[transition-state theory on ωB97M-V//r2SCAN+rVV10] amorphous SiO2 film surface with an areal OH density of 4.1/nm², reaction O-H* + AlMe2(OiPr) → O-AlMe2* + iPrOH (AlMe2(OiPr) = isopropoxodimethylaluminium), 1.45 nm² supercell, gas pressure 10 Pa (remark: not checked against measurements; an upper limit; one patch of a glass that a learned potential made; the slab has a lower form): Ea,des of the gaseous product at 250 °C (Arrhenius) = 0.78 eV, log10 of the desorption rate constant of the gaseous product in s⁻¹ at 250 °C = 9.5
[r2SCAN] a-In-Ga-O (cation ratio In:Ga = 1:1), Ga atom (bonded to 5 O; 3.47 Å from the defect) at an O vacancy (charge +2; the missing O was bonded to 3 In and 1 Ga; nearest metals Ga at 2.0 Å, In at 2.3 Å, In at 2.5 Å, In at 2.7 Å and In at 3.3 Å) (remark: not checked against measurements; a learned potential made the glass; without the cell's charged background, about 0.2 eV higher per unit of positive charge; with the core hole its sign may differ): initial-state contribution to the Ga 1s binding energy shift from the average over Ga atoms in the defect-free film = 0.19 eV, initial-state contribution to the Ga 1s binding energy shift, referenced to the same atom with no defect present = 0.23 eV
[optB88-vdW//rev-vdW-DF2] H2* → 2 H* on F-precovered Mo(110) (7.1 F/nm²), lateral cell area: 1.12 nm² (remark: not checked against measurements; the layer rearranges into a higher form than its reference, and a lower one may exist): energy change of the surface reaction, each species adsorbed on its own = -0.76 eV
[HSE06 ΔSCF] amorphous HfO2 on amorphous Al2O3, Al atom (bonded to 6 O at 1.84 to 1.99 Å; at the interface) in a stack (remark: atoms' shifts narrowly missed their lab check; one small model of the interface; the frozen core made Al's shifts 12% off in test molecules): EB − ⟨EB⟩ for Al 2p (average taken inside the amorphous Al2O3) = -0.42 eV
[r2SCAN+rVV10//rev-vdW-DF2] the reaction Ti(CH3CH(CH2)CH3)(N(CH3)2)2Cl* → Ti(N(CH3)2)2Cl* + CH3CH(CH2)CH3* on Al-terminated γ-TiAl(110) (remark: this method puts whole depositions too far uphill; the slab's lower magnetic state isn't used): energy change of the surface reaction, each species adsorbed on its own = -0.21 eV
[ωB97M-V//ωB97X-D3(BJ)] gas-phase dissociative ionization e⁻ + SiH2(SMe2) → SiH(SMe2)⁺ + H + 2 e⁻ (remark: not checked against measurements): thermodynamic energy threshold E_thr at 0 K = 9.44 eV
[rev-vdW-DF2] clean Ru(0001), ordered monolayer of the phosphonic acid C8H19O3P (R-PO(OH)2 → RPO3H* + ½ H2, R = octyl), surface density 3.97 molecules per nm², 1 in each cell (remark: this kind of calculation missed its lab check; such changes were mostly too negative): work-function modification Δϕ due to the coating = -2.53 eV
[HSE06] sinoite (disilicon dinitride oxide), Ti at an interstitial site (Ti_{i}) (remark: a lower state may be missing; less sure for a partly filled d or f shell; the carriers may be the host's own; a charge may not be stable; the host's gap may be too narrow; this method missed its lab check): (2−/3−) CTL above the VBM = 6.26 eV, (2−/3−) CTL below the CBM = 0.33 eV
[optB88-vdW//r2SCAN+rVV10] bare Cu(111), inhibitor layer of N,N-dimethylaniline (bound by PhNMe2 → C8H10N* + ½ H2), 1.48 nm² cell (remark: r2SCAN+rVV10 missed its lab check on layers' densities and losses; this layer may not form): reaction energy per added molecule from 0 to 0.7 per nm² = -0.26 eV, reaction energy per added molecule from 0.7 to 1.3 per nm² = -0.24 eV
[ωB97M-V//ωB97X-D3(BJ)] gaseous V(NH2)2, name: diamidovanadium: spin degeneracy of the electronic ground state = 4
[PBEsol ΔSCF on r2SCAN+rVV10 geometries] hydroxylated wz-ZnO(0001) (5.6 μ-OH nm⁻²), C atom (in C6H18N3Zr; bonded to 3 H and N; one of 6 alike) of the adsorbed product of the step O-H* + Zr(NMe2)4 → O-Zr(NMe2)3* + HNMe2, surface coverage 0.92 nm⁻² (remark: its lab check passed, but had no case like this; the slab has an unscreened polarization field; the slab's own field lowers the top's lines by roughly 0.2 eV against the substrate's; the product may have lower forms): C 1s binding energy (referenced to the vacuum level of the adsorbate-free surface, calibrated to one measured line) = 288.61 eV
[ωB97M-V//ωB97X-D3(BJ)] gaseous Ru(O2CH)2⁺, quartet, cation of: bis(formato)ruthenium: change in electronic energy from quartet to doublet = 0.18 eV
[r2SCAN] N at the coincidence interface of Ir(111) with Ti-terminated TiN(111), one solute atom per 1.02 nm², matched at 16:13 surface cells, rotated by 13.9°, TiN strained by 0.8% and 0.8% (remark: not checked against measurements; an idealized interface, with no sites tried inside the TiN; the conductor would break within itself first): surface segregation energy of an interstitial solute from bulk Ir onto the Ir fracture surface (< 0 when bound) = -3.10 eV
[PBEsol] ZrO2 with the monoclinic P21/c structure, Yb acceptors on 6.25% of the cation sublattice, O-site vacancies (1.56%) providing charge compensation, fully relaxed Zr30Yb2O63 supercell, one special quasi-random structure (remark: not checked against measurements): shortest edge length of the pseudo-cubic unit cell = 5.145 Å, intermediate pseudocubic lattice parameter = 5.219 Å, maximum pseudocubic lattice parameter = 5.307 Å
[transition-state theory on r2SCAN+rVV10] Si(100)-(2×1):H with one H per dimer atom, reaction MoO2Br2 → MoO2Br* + Br* (opening one of the surface's Si-Si bonds), 1.18 nm² supercell, gas pressure 10 Pa (remark: this method missed its lab check on sticking probabilities; a lower path may exist; with estimated vibrations): base-10 logarithm of the Arrhenius A factor for reaction from the adsorbed precursor state in s⁻¹ at 250 °C = 12.2, lg(k/s⁻¹) for the reaction starting from the adsorbed state, 250 °C = -5.5
[r2SCAN+rVV10] amorphous HfO2 film surface with an areal OH density of 6.7/nm², reaction OH* + Si(nBu)(OH)3 → C4H11O3Si* + H2O (Si(nBu)(OH)3 = butyltrihydroxysilane), slab cell with a surface area of 1.19 nm² (remark: one patch of a glass that a learned potential made): Bader charge of the reacting Hf atom at the transition state = 2.74 e, Bader charge of the reacting H atom at the transition state = 0.65 e
[PBEsol ΔSCF on r2SCAN geometries] IGZO (P2/m), In-on-Ga antisite (InGa), Ga and Zn ordered in rows, charge 0, atom: In with 5 O at 2.07 to 2.22 Å, part of the defect (remark: such values missed their lab check, which had only other elements): In 3d BE shift referenced to the mean over In sites in the pristine host = 0.15 eV
[r2SCAN-D4//ωB97X-D3(BJ)] gas-phase ion-pair formation e⁻ + GaH2Me → GaHMe⁺ + H⁻ + e⁻ (remark: not checked against measurements): thermodynamic energy threshold E_thr at 0 K = 9.17 eV
[BEEF-vdW on rescaled rev-vdW-DF2 geometries] ScSi(010) slab with one Mo atom substituted at the Si site 5.4 Å below its Sc-terminated surface, axes c < a < b (remark: the same calculation in rev-vdW-DF2 missed its lab check on pure metals): substitution energy E_sub (Mo on the Si site, elemental solid reference states) = 3.17 eV
[r2SCAN-D4//ωB97X-D3(BJ)] gaseous AsCl2(NEtMe), name: dichloro(ethylmethylamino)arsine (remark: not checked against measurements): vertical IP = 8.77 eV, EA_adiab = 1.40 eV, vertical electron detachment energy of the anion = 2.96 eV
[PBEsol] Hf vacancy on Si-terminated C49 HfSi2(021), ideal, unreconstructed surface (remark: the same calculation in r2SCAN missed its lab check on pure metals' adatoms; its lowest form is Si vacancy plus Hf vacancy plus Si adatom; a lower path may exist; a lower form of the defect may exist; another, rearranged cut of this plane is lower; this ideal face wouldn't be stable in equilibrium): hopping barrier across [100] measured from the deepest metastable state on the hop path = 3.32 eV, transition-state energy relative to the unreconstructed defect for migration perpendicular to [100] = 3.13 eV
[r2SCAN] amorphous Ga-Zn oxide (Ga:Zn = 2:1), O atom (bonded to 1 Ga and 2 Zn at 1.80 to 1.93 Å) (the 2nd highest in coupling of 3 such), defect-free, quenched sample 2 (remark: such values missed their lab check; a learned potential made the glass): NQCC C_Q for ¹⁷O = 5.58 MHz, EFG tensor asymmetry = 0.41
[ωB97M-V//ωB97X-D3(BJ)] gas-phase bond cleavage in GeCl(NH2)3⁻ yielding Ge(NH2)3 + Cl⁻ (remark: not checked against measurements): 0 K dissociation energy = 0.77 eV
[HSE06 on r2SCAN+rVV10 geometries] Ga0.75Sc0.25N, layered hexagonal, buckling suppressed by constraint, La dopant on 2.08% of cation sites, fully relaxed Ga35Sc12LaN48 supercell, one special quasi-random structure (remark: not checked against measurements): VBM position with the wurtzite VBM as zero, anion-aligned = 0.81 eV, CBM relative to wurtzite CBM (aligned at the anions) = -0.12 eV